[r²SCAN+rVV10] Sr3InN (Pm-3m): absorption of a small sphere in water (400 to 700 nm) = 16 μm²/μm³, absorption of a small sphere in water (700 to 1350 nm) = 14 μm²/μm³
[r2SCAN] Pd4InSn12 (Im-3): absorption of a small sphere in water (400 to 700 nm) = 11 μm²/μm³, absorption of a small sphere in water (700 to 1350 nm) = 2.9 μm²/μm³
[r2SCAN] Pd2CuAgAu4 (P4/mmm): absorption of a small sphere in water (400 to 700 nm) = 23 μm²/μm³, absorption of a small sphere in water (700 to 1350 nm) = 5.7 μm²/μm³
[r2SCAN] Ag₂SrBSe₄ (I222): absorption of a small sphere in water (400 to 700 nm) = 4.9 μm²/μm³, absorption of a small sphere in water (700 to 1350 nm) = 13 μm²/μm³
[r2SCAN] Bi₂GaSc₆ (P6̄2m): absorption of a small sphere in water (400 to 700 nm) = 15 μm²/μm³, absorption of a small sphere in water (700 to 1350 nm) = 4.7 μm²/μm³
[r2SCAN] Au₅Pd₆Hf (Cmmm): absorption of a small sphere in water (400 to 700 nm) = 14 μm²/μm³, absorption of a small sphere in water (700 to 1350 nm) = 5.2 μm²/μm³
[r2SCAN] Bi₃Pd₁₂Mg (P4/mmm): absorption of a small sphere in water (400 to 700 nm) = 12 μm²/μm³, absorption of a small sphere in water (700 to 1350 nm) = 3.3 μm²/μm³
[r²SCAN+rVV10] Ba₆Se₃SCl₂ (C2/m): absorption of a small sphere in water (400 to 700 nm) = 1.6 μm²/μm³, absorption of a small sphere in water (700 to 1350 nm) = 34 μm²/μm³